First-principles data

At the r2SCAN+U shifted to the HSE06 gap level, geigerite (Mn5(HAsO4)2(AsO4)2·10H2O) shows a refractive index n (λ → ∞) of 1.64, an ε∞ of 2.68, a refractive index n (λ = 589 nm) of 1.66, a double refraction at long wavelengths of 0.039, a birefringence Δn at 589 nm of 0.042 and a reciprocal dispersive power of 47. In the lab, Mn5(HAsO4)2(AsO4)2·10H2O (P-1) shows a refractive index of 1.66 (geigerite, at 589 nm, greatest principal value).